When calcium hexaboride (#221) is calculated with DFT (r2SCAN), the elastic constant (C11) is 454 GPa, the elastic constant (C12) is 6.0 GPa and the elastic constant (C44) is 46.1 GPa.

We ran r2SCAN+rVV10 on USr2Tl3Te6 (#12) and found that its elastic constant (C46) is 10.2 GPa.